First-principles data

With PBEsol, we obtain for a single Pt adatom on Mo(110) under 3% of biaxial tension (remark: the same calculation in r2SCAN+rVV10 missed its lab check on metal adatoms) an adatom binding energy relative to the free atom (negative = bound) of -6.978 eV.
With HSE06+D3(BJ)//r²SCAN+rVV10, we obtain for an isolated W adatom on monolayer WS2 under 1.5% biaxial tensile strain (remark: the same calculation in r2SCAN+rVV10 missed its lab check on metal adatoms; the adatom is metastable, as it's lower once it enters or rearranges the surface) an adatom binding energy relative to the free atom (negative = bound) of -1.630 eV.
With r²SCAN+rVV10, we obtain for one lead atom adsorbed on a 1T-phase PtS2 monolayer (remark: this method missed its lab check on metal adatoms) an adatom binding energy relative to the free atom (negative = bound) of -1.632 eV.
With PBEsol, we obtain for one Pt adatom on Si(111):F (one F on each surface Si) (remark: the same calculation in r2SCAN+rVV10 missed its lab check on metal adatoms; the adatom is metastable, as it's lower once it enters or rearranges the surface; it lies within the top layers, so is no ordinary adatom; an idealized termination) an adatom binding energy relative to the free atom (negative = bound) of -5.603 eV.
Calculations on a single O adatom on Ag(100) with RPBE (remark: not checked against measurements) yield an adatom binding energy relative to the free atom (negative = bound) of -3.347 eV.
Calculations on a single W adatom on Cu(100) covered by one pseudomorphic Pd layer with RPBE (remark: the same calculation in r2SCAN+rVV10 missed its lab check on metal adatoms; the adatom is metastable, as it's lower once it enters or rearranges the surface; the adatom is partly embedded, or the surface buckles under it; the added element's arrangement is assumed) yield an adatom binding energy relative to the free atom (negative = bound) of -4.698 eV.
With RPBE, we obtain for Ti/Al(111) (single adatom, 3% biaxial compression) (remark: the same calculation in r2SCAN+rVV10 missed its lab check on metal adatoms; functionals disagree on its spin) an adatom binding energy relative to the free atom (negative = bound) of -2.982 eV.
With r²SCAN+rVV10, we obtain for an iron adatom on tantalum (110) (remark: this method missed its lab check on metal adatoms; functionals disagree on its spin) an adatom binding energy relative to the free atom (negative = bound) of -4.385 eV.
Calculations on a bismuth adatom on rhodium (100) with PBEsol (remark: the same calculation in r2SCAN+rVV10 missed its lab check on metal adatoms) yield an adatom binding energy relative to the free atom (negative = bound) of -5.293 eV.
With PBEsol, we obtain for W/Ru(0001) (single W adatom, 0.25 ML N) (remark: the same calculation in r2SCAN+rVV10 missed its lab check on metal adatoms; the added element's arrangement is assumed) an adatom binding energy relative to the free atom (negative = bound) of -7.082 eV.
With r²SCAN+rVV10, we obtain for a lead adatom on platinum (100) (remark: this method missed its lab check on metal adatoms) an adatom binding energy relative to the free atom (negative = bound) of -5.651 eV.
Calculations on an isolated Fe adatom on clean β-Si3N4(0001) with rev-vdW-DF2 (remark: the same calculation in r2SCAN+rVV10 missed its lab check on metal adatoms; the surface is metastable, as it has a lower form) yield an adatom binding energy relative to the free atom (negative = bound) of -4.609 eV.
With r²SCAN+rVV10, we obtain for a gallium adatom on iridium (111) (remark: this method missed its lab check on metal adatoms) an adatom binding energy relative to the free atom (negative = bound) of -4.014 eV.
Calculations on a carbon adatom on gold (111) with r²SCAN+rVV10 (remark: not checked against measurements) yield an adatom binding energy relative to the free atom (negative = bound) of -4.290 eV.
Calculations on a single Y adatom on diamond(111):H with every top C atom bearing one H with rev-vdW-DF2 (remark: the same calculation in r2SCAN+rVV10 missed its lab check on metal adatoms) yield an adatom binding energy relative to the free atom (negative = bound) of -0.254 eV.
Calculations on one platinum atom adsorbed on a 1T-phase PtSe2 monolayer with r²SCAN+rVV10 (remark: this method missed its lab check on metal adatoms) yield an adatom binding energy relative to the free atom (negative = bound) of -3.126 eV.
Calculations on a Ge adatom on bare InAs(110) with r²SCAN+rVV10 (remark: not checked against measurements) yield an adatom binding energy relative to the free atom (negative = bound) of -2.539 eV.
Calculations on Ta/Co(0001) (single adatom, 1.5% biaxial compression) with RPBE (remark: the same calculation in r2SCAN+rVV10 missed its lab check on metal adatoms) yield an adatom binding energy relative to the free atom (negative = bound) of -5.967 eV.
Calculations on a single Rh adatom on one-layer MoTe2 with rev-vdW-DF2 (remark: the same calculation in r2SCAN+rVV10 missed its lab check on metal adatoms) yield an adatom binding energy relative to the free atom (negative = bound) of -3.372 eV.
With r²SCAN+rVV10, we obtain for a S adatom on bare TiC(100) (remark: not checked against measurements) an adatom binding energy relative to the free atom (negative = bound) of -4.509 eV.
With r²SCAN+rVV10, we obtain for a V adatom on bare AlN(10-10) (remark: this method missed its lab check on metal adatoms) an adatom binding energy relative to the free atom (negative = bound) of -3.210 eV.
With r²SCAN+rVV10, we obtain for one phosphorus atom adsorbed on a 1T-phase SnS2 monolayer (remark: not checked against measurements; may depend on the cell and k-mesh) an adatom binding energy relative to the free atom (negative = bound) of -1.254 eV.
With r²SCAN+rVV10, we obtain for a single Pt adatom on 3% biaxially tensile-strained Ti(0001) (remark: this method missed its lab check on metal adatoms) an adatom binding energy relative to the free atom (negative = bound) of -7.212 eV.
With PBEsol, we obtain for a single Mn adatom on Nb(110) (remark: the same calculation in r2SCAN+rVV10 missed its lab check on metal adatoms) an adatom binding energy relative to the free atom (negative = bound) of -3.424 eV.
Calculations on a rhodium adatom on zinc (0001) with RPBE (remark: the same calculation in r2SCAN+rVV10 missed its lab check on metal adatoms; the adatom is partly embedded, or the surface buckles under it) yield an adatom binding energy relative to the free atom (negative = bound) of -3.951 eV.
With r²SCAN+rVV10, we obtain for a niobium adatom on nickel (100) (remark: this method missed its lab check on metal adatoms) an adatom binding energy relative to the free atom (negative = bound) of -5.972 eV.
With HSE06+D3(BJ)//r²SCAN+rVV10, we obtain for one vanadium atom adsorbed on a 1T-phase ZrS2 monolayer (remark: the same calculation in r2SCAN+rVV10 missed its lab check on metal adatoms; the program warned about an electronic state; may depend on the cell and k-mesh) an adatom binding energy relative to the free atom (negative = bound) of -3.528 eV.
Calculations on a single bismuth atom on the clean, distorted (100) face of cubic TaN with rev-vdW-DF2 (remark: the same calculation in r2SCAN+rVV10 missed its lab check on metal adatoms; a soft, vacancy-free slab, unlike the real crystal) yield an adatom binding energy relative to the free atom (negative = bound) of -2.909 eV.
With PBEsol, we obtain for a single O adatom on W(211) (remark: not checked against measurements) an adatom binding energy relative to the free atom (negative = bound) of -8.018 eV.
With PBEsol, we obtain for an indium adatom on hafnium (0001) (remark: the same calculation in r2SCAN+rVV10 missed its lab check on metal adatoms) an adatom binding energy relative to the free atom (negative = bound) of -3.214 eV.
With PBEsol, we obtain for an Ag adatom on bare GaAs(110) (remark: the same calculation in r2SCAN+rVV10 missed its lab check on metal adatoms) an adatom binding energy relative to the free atom (negative = bound) of -1.883 eV.
With rev-vdW-DF2, we obtain for an isolated In atom on TiN(111) precovered with 1 ML of NH at the next-layer N positions (remark: the same calculation in r2SCAN+rVV10 missed its lab check on metal adatoms; an idealized termination) an adatom binding energy relative to the free atom (negative = bound) of -1.898 eV.